Simulation summary

crystal & space group & functional & result \\
\hline
VTiCSe & Pnma, orthorhombic & DFT (PBE) & volume per atom 12.9 Å³/atom \\
Mn₂CoF₆ & P1̄, triclinic & r²SCAN+U & largest local moment 4.24 μB; saturation magnetic polarisation J_s 0.72 T; ferromagnetic stabilization energy relative to the lowest competing magnetic order -18.2 meV per magnetic atom \\
P2TeO7 & P1 & DFT (r2SCAN) & theoretical density 3.70 g/cm3; formation energy with respect to competing phases 7 meV/atom; cohesive energy of the solid 4.78 eV per atom \\
CaCoO2 & I-42d & r²SCAN+U & theoretical density 4.22 g/cm3 \\
NiFeO₅P & C2/c, monoclinic & PBE+U & largest local moment 3.89 μB; saturation magnetic polarisation J_s 0.00 T; ferromagnetic stabilization energy relative to the lowest competing magnetic order -75 meV per magnetic atom \\
Ba₂PBr & R3̄m, rhombohedral & r²SCAN+rVV10 & volume per atom 36.8 Å³/atom \\
YCa₃Sb₃ & C2, monoclinic & r²SCAN+rVV10 & net magnetization 0.00 Bohr magnetons per atom \\
FeCoSr₃O₇ & I4mm, tetragonal & r²SCAN+U & volume per atom 12.4 Å³/atom \\